First-principles data

formula; case; method; remark; harmonic mean of the directional hole effective masses [m₀]
alpha-silicon nitride; (112̄0) in-plane biaxial strain of +1.6%; GFN1-xTB (tight binding); doubtful; 2.406